First-principles data

| Formula | Symmetry | Theory | Result |
|---|---|---|---|
| hexagonal Hf4InC2Te | P-6m2 | r2SCAN | Hf–C nearest-neighbor distance 2.30 Å; Hf–Te nearest-neighbor distance 2.92 Å; Hf–In nearest-neighbor distance 3.14 Å |
| cubic SrRh4Bi12 | Im-3 | r2SCAN+rVV10 | D(E_F) 0.45 per eV per atom |